First-principles data

With r2SCAN, we obtain for CdHfNbC in P2/m a theoretical density of 9.927 g/cm³, a mean NN distance of 2.421 Å, a lattice parameter a of 5.560 Å, a b lattice parameter of 3.224 Å, a c-axis lattice parameter of 7.623 Å and a lattice angle β of the conventional cell of 104.3 degrees.

With r2SCAN, we obtain for AlSi2Y in P-3m1, #164 a bulk modulus B of 85 GPa.

Calculations on RhNiSi3Ge in P2/m with PBEsol yield a calculated energy gap of 0.00 eV.

With HSE06, we obtain for EuNi4Sb2 in P4_2/mnm, #136 (remark: doubtful: it includes the strain energy of another functional's geometry) an energy per atom referenced to the R-3m structure of 74.00 meV atom⁻¹.

With PBEsol, we obtain for a two-dimensional (2D) nanosheet of InSe an E_vac − E_VBM of 6.01 eV.

With PBEsol+DMFT, we obtain for cubic BaFeO3 (+2.4% uniaxial deformation along [111], cell otherwise fixed) a calculated energy gap of 0.00 eV.

Calculations on CoGaV2 in Immm, #71 with r2SCAN yield a lattice parameter a of 3.003 Å, a b lattice parameter of 3.928 Å, a c-axis lattice parameter of 8.368 Å, a theoretical density of 7.756 g/cm³ and a mean NN distance of 2.475 Å.

Calculations on GaIn3P2Sb2 in Pm, #6 with MS1 yield a DOS near EF (about ±0.2 eV) of 0.076 states/eV per atom.

With r2SCAN, we obtain for Pt2Al3 in P63/mmc (at 9 GPa) a lattice parameter a of 3.827 Å, a c-axis lattice parameter of 12.65 Å, a theoretical density of 9.750 g/cm³, a mean NN distance of 2.467 Å, a shortest Al–neighbor distance in the first coordination shell of 2.433 Å and a d_max from Al to its first coordination shell of 2.690 Å. When Pt2Al3 (phase not stated) at ambient pressure is measured, the density is 9.862 g/cm³ (phase stable below 1794 K, X-ray).

Calculations on N6OP4 in Pnnm, #58 with r2SCAN+D4 (remark: doubtful) yield a direction-averaged hole mass mh (harmonic mean) of 2.257 m_0.

Calculations on CaLaIrPt in Amm2 with HSE06 yield a calculated energy gap of 0.00 eV.

Calculations on CoIrSc4 in P4/mmm, #123 with optPBE-vdW yield a net magnetic moment μ of 0.12 μ_B/atom.

With r2SCAN, we obtain for Nb5Mn4Ru in P4/mmm (+2% biaxial strain in the (001) plane) (remark: doubtful: the average over energy may be far from the value at the Fermi level itself, and can even change the other way) a DOS near EF (about ±0.2 eV) of 0.423 states/eV per atom.

Calculations on LiTiIrSn in F-43m with HSE06 yield a calculated Eg^dir of 2.242 eV, a direction-averaged hole mass mh (harmonic mean) of 0.684 m_0, a polycrystalline shear modulus in the Voigt-Reuss-Hill approximation of 81.00 GPa, a Young's modulus (Voigt–Reuss–Hill average) of 208.8 GPa, an elastic modulus C11 of 236.9 GPa and an elastic modulus C12 of 128.7 GPa.

With PBEsol, we obtain for CsFeF6 in R-3m a softest optical mode frequency at q = 0 (negative if unstable) of -43.66 cm-1.

Calculations on Fe3SnCd2 in P4/mmm (on the lattice of Fe3GaCd2) with PBEsol yield a mean NN distance of 2.706 Å and an avg. NN distance at the Sn site (12 neighbors) of 2.703 Å.

With r2SCAN, we obtain for AlAs7Ga6InSb in Cm, #8 (-1.5% uniaxial deformation along [001]) a calculated energy gap of 0.73 eV.

With LDA (VWN), we obtain for Al12Mo in Im-3, #204 a calculated energy gap of 0.00 eV.

With PBEsol, we obtain for Al2O6Sr3 in I4/mmm, #139 (remark: without LO-TO splitting) an ω_max(Γ) of 721 cm-1.

Calculations on FeZn5Zr in P4/mmm, #123 with PBEsol yield an atomic volume of 15.6 A^3/atom.

Calculations on orthorhombic BCr2 (+4.5% uniaxial deformation along [100]) with HSE06 yield a DOS near EF (about ±0.4 eV) of 0.476 states/eV per atom, a ΔE vs. the undeformed cell of 26.39 meV atom⁻¹ and a tension-positive uniaxial stress of 20.25 GPa.

With PET-OMat-S (machine-learned potential), we obtain for Cu3La3Sb4 in I-43d, #220 (under biaxial strain of +0.75% in the (110) plane) an atomic volume of 24.4 A^3/atom.

Calculations on AgPd in P2_1/m, #11 (constrained to the AuAg lattice) with PBEsol+SOC yield a DOS near EF (about ±0.2 eV) of 0.524 states/eV per atom.

With PBE0@PBE, we obtain for Ga5Al3As8 in Cm (at 2 GPa) a calculated Eg^dir of 2.357 eV.